Simulation summary

Q: What does GGA-PBEsol give for a sulfur atom occupying an oxygen lattice site (S_O) (site 3 of 4) in Ba2WO5 [Pnma] (substitution level 1/20)?
A: The substitution energy is 3.11 eV.